Calculations on the (100) surface of Co2Cu5 (space group Immm) (4.9 Å film) with r2SCAN yield a magnetization M of 0.56 μ_B/atom. With PBEsol, we obtain for the (110) surface of Fe2PtPdNi2 (space group P4/mmm) (5.6 Å film) a surface energy σ of 2.30 J/m². With r2SCAN, we obtain for the (110) facet of tetragonal GaAu$_{3}$Mg$_{4}$ (space group P4/mmm) (4.6 Å slab) a density of electronic states g(E) within roughly 0.2 eV on either side of the Fermi level of 0.350 states/eV per atom. With r2SCAN+D3(BJ), we obtain for the neutral tantalum self-interstitial ($\mathrm{Ta_{i}}$) in monoclinic Pt$_{2}$SnTaSe$_{8}$ (space group Pm) (24-site supercell) a density of electronic states g(E) within roughly 0.4 eV on either side of the Fermi level of 0.330 states/eV per atom. Calculations on a neutral tin vacancy defect ($\mathrm{Vac_{Sn}}$) in tetragonal SnPt$_{6}$Co (space group P4/mmm) (32-site supercell) with PBEsol yield a density of electronic states g(E) within roughly 0.4 eV on either side of the Fermi level of 1.063 states/eV per atom, a cell spin magnetic moment of 0.000 μ_B and a largest atomic spin magnetic moment of 2.220 μ_B. With PBEsol, we obtain for the (100) facet of orthorhombic Al$_{5}$Ni$_{3}$Ru$_{2}$ (space group Cmmm) (4.1 Å slab) an E$_{vac}$ − E$_{F}$ of 4.80 eV. With HSE06+D3(BJ), we obtain for a nanosheet of monoclinic Sn$_{2}$Ti$_{2}$ZrS$_{10}$ (space group C2/m) (1L nanosheet) (remark: doubtful: it includes the strain energy of another functional's geometry) a formation energy from the elements of -1.07 eV atom⁻¹. With r2SCAN, we obtain for zirconium replacing scandium ($\mathrm{Zr_{Sc}}$) in monoclinic ScBr$_{2}$I (space group C2/m) (1/8 substitution) (remark: doubtful: it includes the strain energy of another functional's geometry) an energy of substitution of 1.73 eV. Calculations on a neutral oxygen vacancy defect ($\mathrm{Vac_{O}}$) (site 1 of 2) in tetragonal ordered Ba$_{0.5}$Sr$_{0.5}$WO$_{4}$ (space group I$\bar{4}$m2) (36-atom cell, μ$_{i}$ = μ$_{i}$(pure element)) with PBEsol yield a defect formation enthalpy ΔH$_{f}$ of 5.34 eV. With r2SCAN, we obtain for the (11-20) surface of Zr3NbN4 (space group R-3m) (4.8 Å film) a density of electronic states g(E) within roughly 0.2 eV on either side of the Fermi level of 0.644 states/eV per atom. Calculations on neutral germanium on the rhodium site ($\mathrm{Ge_{Rh}}$) in orthorhombic Rh$_{2}$La$_{5}$Ge (space group Fmmm) (32-site supercell) with HSE06 yield a density of electronic states g(E) within roughly 0.4 eV on either side of the Fermi level of 0.653 states/eV per atom. Calculations on sodium replacing hafnium ($\mathrm{Na_{Hf}}$) in cubic ordered Hf$_{0.5}$Zr$_{0.5}$Ta$_{2}$ (space group F$\bar{4}$3m) (1/4 substitution) with TASK yield a density of electronic states g(E) within roughly 0.4 eV on either side of the Fermi level of 1.191 states/eV per atom. Calculations on the (11$\bar{2}$0) facet of rhombohedral PdRbF$_{6}$ (space group R$\bar{3}$m) (7.7 Å slab) with HSE03 yield an E$_{vac}$ − E$_{F}$ of 9.94 eV. Calculations on the (0001) facet of trigonal Ag$_{7}$Pd$_{2}$ (space group P$\bar{3}$1m) (20.8 Å slab) with r2SCAN (remark: doubtful) yield an E$_{vac}$ − E$_{F}$ of 4.42 eV. Calculations on cubic InAuSb (space group F$\bar{4}$3m) with PET-OMat-S (machine-learned potential) yield a second-order elastic constant C$_{11}$ of 64.95 GPa, a second-order elastic constant C$_{12}$ of 54.74 GPa and a second-order elastic constant C$_{44}$ of -6.13 GPa. Calculations on Au substituting for Nb in fergusonite LuNbO4 (space group C2/c) (1 in 4) with HSE06 yield an energy of substitution of 12.71 eV.